DFT results

| Compound | Space group | Theory | Remark | Result |
|---|---|---|---|---|
| Fe<sub>3</sub>CoSi<sub>4</sub> | R3, rhombohedral | DFT (r2SCAN) | doubtful | G<sub>Hill</sub> 123.8 GPa; polycrystalline Young's modulus (Hill) 313.3 GPa; elastic stiffness c11 387.1 GPa; elastic stiffness c12 152.2 GPa; elastic stiffness c13 125.6 GPa; elastic stiffness c33 415.5 GPa |
| TaV2Ni6Hg3 | Cmmm | PET-OMat-S (machine-learned potential) | - | G<sub>Hill</sub> 45.07 GPa; polycrystalline Young's modulus (Hill) 122.4 GPa; Poisson's ratio ν<sub>H</sub> in the Hill approximation 0.358; longitudinal sound velocity v<sub>l</sub> (polycrystalline) 4.149 km s⁻¹; v<sub>t</sub> (polycrystal) 1.950 km s⁻¹; elastic Debye temperature θ<sub>D</sub> 268.3 K |